* ReKO2F4 (P-42_1m): r²SCAN+rVV10 D_calc 4.01 g/cc, E_hull (compound itself excluded from the hull) -7 meV/atom, atomization energy per atom 4.72 eV/atom
* CoF3 (Pbam): r²SCAN+U fit to orders magnon bandwidth from energy mapping 99 meV, paramagnetic Curie temperature θ_p by total-energy mapping of magnetic orders -837 K, magnon speed from a fit to the energies of magnetic configurations 34.6 km/s, Néel temperature in the mean-field approximation from a fit to the energies of magnetic configurations 760 K
* OsRh2LiO6 (Pmn2_1): DFT (r2SCAN) net spin moment 0.10 μ_B/atom
* PdSn2 (I41/acd): DFT (r2SCAN) D_calc 8.72 g/cc, E_hull (compound itself excluded from the hull) 7 meV/atom, atomization energy per atom 3.87 eV/atom, density of states at the Fermi energy 0.34 per eV per atom
* CuGd5Sb3 (P6_3/mcm): DFT-PBE cell volume per atom 26.5 Å³ per atom
* Ni2CeSb2 (P4/nmm): DFT (r2SCAN) cell volume per atom 19.9 Å³ per atom
* TiSm2N3 (P-3m1): DFT-PBE shear modulus 110 GPa, modulus of elasticity 273 GPa
* CoCuLiF6 (Pc): r²SCAN+U current spin polarization along the optimal direction 0.0 %, maximal altermagnetic spin-splitting energy 0.00 eV, avg. altermagnetic splitting ΔE_avg 0.000 eV, E(lowest non-altermagnetic order) − E(lowest altermagnetic order) -31.7 meV per magnetic atom
* Hf2MnO5 (Cmcm): DFT-PBE E_form -2.90 eV/atom
* KBa3Nd2Zn12 (Imm2): DFT (r2SCAN) (remark: 4f levels left out) calculated energy band gap 0.00 eV
* TlCsSe (C2/m): r²SCAN+rVV10 shear modulus 9 GPa, modulus of elasticity 22 GPa
* Ga3ZnNi2Li2 (Pn-3m): DFT-PBE net spin moment 0.00 μ_B/atom
* Al3Cu3Pt2 (Pn-3m): DFT (r2SCAN) cell volume per atom 13.4 Å³ per atom
* CsBaBi (F-43m): DFT-PBE net spin moment 0.00 μ_B/atom
* Ba3H4Cl (R3): r²SCAN+rVV10 (remark: the magnetic order is undecided) net spin moment 0.11 μ_B/atom
* GaPd2Br7 (C2/m): r²SCAN+rVV10 E_form -0.57 eV/atom
* VKO2 (I-42d): DFT-PBE largest site-resolved magnetic moment 1.42 μB, magnetization 0.36 T, absolute spin polarisation at the Fermi level 100 %, energy change from FM to the most stable non-FM ordering 43 meV per magnetic atom
* MnTaN2 (R-3m): DFT (r2SCAN) cell volume per atom 10.7 Å³ per atom
* TiVMn3 (P4/nmm): DFT (r2SCAN) cell volume per atom 14.1 Å³ per atom
* V2NaCsO6 (I4/mmm): DFT (r2SCAN) cell volume per atom 18.6 Å³ per atom
* Ga2Co4WZr (R-3m): DFT (r2SCAN) largest site-resolved magnetic moment 1.19 μB, magnetization 0.44 T, absolute spin polarisation at the Fermi level 100 %, energy change from FM to the most stable non-FM ordering 113 meV per magnetic atom
* Sc2ReO5 (I4/m), no spin: DFT (r2SCAN) D_calc 6.46 g/cc, atomization energy per atom 6.58 eV/atom
* TaSI3 (P2/c): r²SCAN+rVV10 net spin moment 0.00 μ_B/atom
* tin triphosphide (SnP3) (R-3m): r²SCAN+rVV10 shear modulus 31 GPa, modulus of elasticity 77 GPa
* cesium hexafluoroniobate (CsNbF6) (Fm-3m): DFT (r2SCAN) net spin moment 0.00 μ_B/atom
* IrCs3O5 (P4/mbm): DFT (r2SCAN) E_form -1.06 eV/atom
* BeUSi (P6_3/mmc): DFT (r2SCAN) D_calc 8.68 g/cc, atomization energy per atom 5.01 eV/atom, density of states at the Fermi energy 0.51 per eV per atom
* LiTiO2 (C2): DFT (r2SCAN) cell volume per atom 8.8 Å³ per atom
* Cr3O6H2 (Cm): DFT (r2SCAN) E_form -1.95 eV/atom
* ThY3PSe5 (P2_1/m): r²SCAN+rVV10 mass fraction released as Se in the first step 4.3 %
* RbZnIn2P3 (Ama2): hybrid DFT (HSE06) calculated smallest valence-to-conduction band separation at the same k-point 1.19 eV
* CrMnZnO4 (C2/c): r²SCAN+U cell volume per atom 10.5 Å³ per atom